{"compound": "rhombohedral YRh3Si7", "space_group": "R-3c", "method": "r²SCAN", "remark": "metallic, and in good metals electrons carry most of the heat", "bulk/shear modulus ratio": 1.51, "P-wave velocity VP [km/s]": 7.25, "shear-wave speed cs [km/s]": 4.30, "Debye-averaged speed of sound [km/s]": 4.77, "Debye temperature [K]": 575, "minimum lattice thermal conductivity κ_min [W m-1 K-1]": 1.4}
{"compound": "tetragonal Sr2HfGeO6", "space_group": "P4/mmm", "method": "r²SCAN", "ab-plane effective electron mass [m_0]": 0.46, "effective mass of electrons along the crystallographic c axis [m_0]": 0.24}
{"compound": "triclinic BaFe2(P2O7)2", "space_group": "P-1", "method": "r²SCAN+U", "shear modulus of elasticity [GPa]": 44.7, "modulus of elasticity in tension [GPa]": 106, "Poisson's ratio ν": 0.19, "D_calc [g/cm3]": 3.49, "bulk modulus of elasticity [GPa]": 54.5, "elastic anisotropy (universal index)": 0.40}
{"compound": "tetragonal Li2NpCl6", "space_group": "P4_2/mnm", "method": "r²SCAN+U", "average Bader volume per Li atom [Å^3]": 3.8, "average Bader volume per Np atom [Å^3]": 18.4, "average Bader volume per Cl atom [Å^3]": 32.1}
{"compound": "tetragonal Ca2CuF6", "space_group": "P4_2/mnm", "method": "r²SCAN+U", "ΔE_hull [meV atom⁻¹]": 95, "D_calc [g/cm3]": 3.36}
{"compound": "monoclinic Rb6H2ICl3", "space_group": "C2/m", "method": "r²SCAN+rVV10", "closest Rb–H contact distance [Å]": 3.06, "closest Rb–Cl contact distance [Å]": 3.15, "closest Rb–I contact distance [Å]": 3.46}
{"compound": "cubic Fe7Pt", "space_group": "Im-3m", "method": "r²SCAN", "unscreened intraband plasma energy [eV]": 5.65, "lowest plasmon frequency [eV]": 13.65, "localised surface plasmon Q factor (−ε1/ε2) for 633 nm light": 0.15, "total solar absorptance of an opaque surface [%]": 37, "visible light transmission (VLT) through a 10 nm film [%]": 23, "mean imaginary part of the interband dielectric function from 800 to 2500 nm": 32}
{"compound": "trigonal LiCaCrF6", "space_group": "P-31c", "method": "HSE06", "calculated E_gap [eV]": 6.05}